Computed values

Formula  Space group  Case  Method  Remark  Specific surface energy [J m-2]
vanadium disulfide  I-4m2  (001) surface plane  r²SCAN  perhaps lowered by a distortion  0.2
Fe<sub>3</sub>RuPd<sub>12</sub> intermetallic  P4/mmm  (100) surface plane  r²SCAN  -  1.9
LiSnP (lithium tin phosphide)  P6<sub>3</sub>mc  (10-10) surface plane  r2SCAN+rVV10  -  0.7
AlW(PO4)3  R-3  (11-20) surface  r²SCAN  -  0.9
Zr3Te  I-4  (101) surface  r²SCAN  -  1.3
Li5Si2  R-3m  (10-11) surface  r2SCAN+rVV10  -  0.8
Cd9In14GeS32  R3m  (11-20) surface  r²SCAN  -  0.6
Nb<sub>2</sub>Sb<sub>3</sub>S<sub>4</sub>  P2<sub>1</sub>/m  (001) surface plane  r2SCAN+D4  -  0.2
Ca2MgSc2HfO8  P21/c  (001) surface  r²SCAN  -  1.4
ScTi<sub>2</sub>Tc<sub>4</sub> intermetallic  R-3m  (11-23) surface plane  r²SCAN  -  2.8
CsPt<sub>2</sub>Si<sub>2</sub> (cesium platinum silicide)  I4/mmm  (001) surface plane  r²SCAN  -  0.3
Zr<sub>3</sub>Si (zirconium silicide)  P4<sub>2</sub>/n  (201) surface plane  r²SCAN  -  2.0
(001) CsLaRh4As4 surface  P4/mmm  -  r²SCAN  -  0.3
Mg<sub>17</sub>Hg<sub>12</sub> intermetallic  I-43m  (110) surface plane  r²SCAN  -  0.6
Ti<sub>4</sub>Ta<sub>7</sub>WRe<sub>3</sub>Al  Fm-3m  (331) surface plane  GGA-PBEsol  -  2.8
Nb<sub>4</sub>Al<sub>2</sub>C<sub>3</sub> (niobium aluminum carbide)  P6<sub>3</sub>/mmc  (0001) surface plane  r²SCAN  -  1.5
LaAg<sub>35</sub> intermetallic  P-6m2  (10-11) surface plane  r²SCAN  -  0.9
Hf<sub>2</sub>SiC  P6<sub>3</sub>/mmc  (10-10) surface plane  r²SCAN  -  1.9
ZrCuSn intermetallic  P6<sub>3</sub>/mmc  (10-13) surface plane  r²SCAN  -  1.4
La<sub>3</sub>Tm<sub>2</sub>Ru<sub>2</sub> intermetallic  C2/c  (110) surface plane  r²SCAN  -  0.9
Li<sub>2</sub>Ga<sub>2</sub>SiTe<sub>2</sub>S<sub>4</sub>  I-42d  (105) surface plane  r²SCAN  may be polar  0.5
Ba<sub>2</sub>Y<sub>3</sub>Te<sub>6</sub> (barium yttrium telluride)  C2/m  (001) surface plane  r2SCAN+rVV10  -  0.6
CaCu<sub>2</sub>O<sub>4</sub> (calcium copper oxide)  I4<sub>1</sub>/a  (001) surface plane  r²SCAN  -  1.4
Fe<sub>2</sub>Ir<sub>3</sub> intermetallic  R-3m  (01-15) surface plane  r²SCAN  -  2.3